Simulation summary

La-doped m-ZrO₂ (P21/c), 6.25 cat% La, with 1.56% compensating O vacancies, in-plane lattice fixed to the polar phase's (001) plane at -1% biaxial strain, most stable orientation of this phase, one Zr₃₀La₂O₆₃ special quasirandom structure by HSE06 on r2SCAN+rVV10 geometries (remark: not checked against measurements) → HOMO energy relative to the polar Pca2_1 film, anion-aligned -0.06 eV, conduction band minimum relative to that of the polar Pca21 film (aligned at the anions) 0.04 eV
P42/nmc-phase Hf₀.₅Zr₀.₅O₂ whose cation sites are 3.12% Ba and whose O sites are 1.56% vacant, the vacancies compensating the dopant, in-plane lattice fixed to the polar phase's (111) plane at -1% biaxial strain, most stable orientation of this phase, one Zr₁₆Hf₁₅BaO₆₃ special quasirandom structure by HSE06 on r2SCAN+rVV10 geometries (remark: not checked against measurements; the tetragonal cell is distorted, and is tetragonal only on average) → HOMO energy relative to the polar Pca2_1 film, anion-aligned -0.03 eV, conduction band minimum relative to that of the polar Pca21 film (aligned at the anions) 0.09 eV